When Y$_9$Mg$_4$Co (P6$_3$/mmc) is calculated with r2SCAN meta-GGA, the density is 4.00 g/cm³, the energy above competing phases is -12 meV/atom, the cohesive energy is 3.57 eV/atom and the states at Fermi level is 0.67 per eV per atom.
When zirconium pentatelluride (Cmcm) is calculated with r2SCAN+D4, the density is 5.87 g/cm³, the energy above competing phases is -25 meV/atom and the states at Fermi level is 0.02 per eV per atom. As measured, it has a density of 6.102 g/cm³ (X-ray lattice constants).
When ZrPt (Cmcm) is calculated with optB86b-vdW, the density is 12.51 g/cm³, the energy above competing phases is -116 meV/atom and the states at Fermi level is 0.40 per eV per atom.
We ran r2SCAN meta-GGA on V$_8$Ru (R-3) and found that its density is 7.11 g/cm³, its energy above competing phases is 0 meV/atom, its cohesive energy is 5.03 eV/atom and its states at Fermi level is 1.18 per eV per atom.
When SrIn2O4 (Pnma) is calculated with r2SCAN meta-GGA, the density is 6.81 g/cm³, the energy above competing phases is -65 meV/atom and the cohesive energy is 4.81 eV/atom.
We ran r2SCAN meta-GGA on HfNbC2 (R-3m) and found that its density is 10.38 g/cm³, its energy above competing phases is -6 meV/atom, its cohesive energy is 7.89 eV/atom and its states at Fermi level is 0.31 per eV per atom.
When calcium thioaluminate (R-3m) is calculated with r2SCAN+rVV10, the density is 2.38 g/cm³, the energy above competing phases is 120 meV/atom and the cohesive energy is 4.67 eV/atom.
We ran r2SCAN+rVV10 on Sc$_3$GaO (Pm-3m) and found that its density is 4.53 g/cm³, its energy above competing phases is -36 meV/atom, its cohesive energy is 5.38 eV/atom and its states at Fermi level is 0.57 per eV per atom.
When Ca3Bi2Te6 (R-3m) is calculated with r2SCAN+rVV10, the density is 5.88 g/cm³, the energy above competing phases is 15 meV/atom and the cohesive energy is 3.59 eV/atom.
We ran r2SCAN meta-GGA on MgPd$_4$Pt (Cmmm) and found that its density is 11.86 g/cm³, its energy above competing phases is 3 meV/atom, its cohesive energy is 4.33 eV/atom and its states at Fermi level is 1.06 per eV per atom.
When Ag$_4$Au$_3$ (Immm) is calculated with r2SCAN meta-GGA, the density is 13.97 g/cm³, the energy above competing phases is -1 meV/atom, the cohesive energy is 3.18 eV/atom and the states at Fermi level is 0.24 per eV per atom.
We ran r2SCAN meta-GGA on cubic perovskite calcium titanate and found that its density is 3.95 g/cm³, its energy above competing phases is 66 meV/atom and its cohesive energy is 6.44 eV/atom. Measurements on CaTiO3 (perovskite, Pnma) find a density of 4 g/cm³ (specific gravity).
When Fe$_5$Ir$_3$ (Cmmm) is calculated with r2SCAN+rVV10, the density is 13.59 g/cm³, the energy above competing phases is 13 meV/atom, the cohesive energy is 6.06 eV/atom and the states at Fermi level is 0.30 per eV per atom.
We ran r2SCAN+rVV10 on LaGeBi (Cmcm) and found that its density is 8.22 g/cm³, its energy above competing phases is 26 meV/atom, its cohesive energy is 4.46 eV/atom and its states at Fermi level is 0.29 per eV per atom.
When ScNi$_3$Si$_2$ (C2/m) is calculated with r2SCAN meta-GGA, the density is 5.90 g/cm³, the energy above competing phases is 7 meV/atom, the cohesive energy is 5.31 eV/atom and the states at Fermi level is 0.50 per eV per atom.
When Hf$_4$ZrN$_4$ (I4/m) is calculated with r2SCAN meta-GGA, the density is 12.26 g/cm³, the energy above competing phases is 42 meV/atom, the cohesive energy is 7.36 eV/atom and the states at Fermi level is 0.41 per eV per atom.
We ran r2SCAN meta-GGA on Y$_2$CS (R-3m) and found that its density is 4.84 g/cm³ and its cohesive energy is 6.24 eV/atom.
We ran r2SCAN meta-GGA on Sc$_4$Ni$_4$Ge$_7$ (I4/mmm) and found that its density is 6.69 g/cm³, its energy above competing phases is 27 meV/atom, its cohesive energy is 4.78 eV/atom and its states at Fermi level is 0.40 per eV per atom.
When LiIr$_3$ (Imm2) is calculated with r2SCAN meta-GGA, the density is 17.82 g/cm³, the energy above competing phases is -43 meV/atom, the cohesive energy is 5.94 eV/atom and the states at Fermi level is 0.66 per eV per atom.
We ran r2SCAN+rVV10 on zinc pyroarsenate (C2/c) and found that its density is 4.92 g/cm³, its energy above competing phases is 11 meV/atom and its cohesive energy is 4.20 eV/atom.
We ran r2SCAN meta-GGA on KMgP (P4/nmm) and found that its density is 2.10 g/cm³, its energy above competing phases is -168 meV/atom and its cohesive energy is 2.80 eV/atom.
We ran r2SCAN meta-GGA on MnFe$_2$ (Cmcm) and found that its density is 7.05 g/cm³, its energy above competing phases is 161 meV/atom, its cohesive energy is 4.03 eV/atom and its states at Fermi level is 0.61 per eV per atom.
We ran r2SCAN meta-GGA on Ca$_3$IrO$_6$ (P2$_1$/c) and found that its density is 5.31 g/cm³, its energy above competing phases is -46 meV/atom and its cohesive energy is 5.39 eV/atom.
We ran r2SCAN+rVV10 on Pd$_2$SnSe$_3$ (P-3m1) and found that its density is 7.57 g/cm³, its energy above competing phases is 42 meV/atom, its cohesive energy is 3.80 eV/atom and its states at Fermi level is 0.71 per eV per atom.
We ran r2SCAN meta-GGA on bcc chromium and found that its density is 6.65 g/cm³, its energy above competing phases is 0 meV/atom, its cohesive energy is 3.49 eV/atom and its states at Fermi level is 0.10 per eV per atom. As measured, it has a density of 7.18 g/cm³ (293 K) and a cohesive energy of 397 kJ/mol, or 4.11 eV per atom (atomization energy).
We ran r2SCAN meta-GGA on LaMg$_5$Ir$_2$ (Immm) and found that its density is 6.31 g/cm³, its energy above competing phases is 13 meV/atom, its cohesive energy is 3.76 eV/atom and its states at Fermi level is 0.39 per eV per atom.
We ran r2SCAN meta-GGA on Li$_2$BaPt (R3m) and found that its density is 5.87 g/cm³, its energy above competing phases is 36 meV/atom, its cohesive energy is 3.18 eV/atom and its states at Fermi level is 0.27 per eV per atom.
When Ga$_2$SnTe (I-42d) is calculated with r2SCAN+rVV10, the density is 5.43 g/cm³, the energy above competing phases is 41 meV/atom and the cohesive energy is 3.18 eV/atom.
When Pt2Sc2O7 (Fd-3m) is calculated with r2SCAN meta-GGA, the density is 8.20 g/cm³, the energy above competing phases is -57 meV/atom and the cohesive energy is 5.70 eV/atom.
When Ni$_2$PtGa (P4/mmm) is calculated with r2SCAN meta-GGA, the density is 12.70 g/cm³, the energy above competing phases is -16 meV/atom, the cohesive energy is 4.85 eV/atom and the states at Fermi level is 0.46 per eV per atom.
We ran r2SCAN+rVV10 on Ca$_3$Nb$_6$O$_{11}$ (P-3m1) and found that its density is 5.41 g/cm³, its energy above competing phases is 90 meV/atom and its cohesive energy is 6.73 eV/atom.
When SrGaP (Pnma) is calculated with r2SCAN meta-GGA, the density is 4.29 g/cm³, the energy above competing phases is 13 meV/atom, the cohesive energy is 3.62 eV/atom and the states at Fermi level is 0.03 per eV per atom.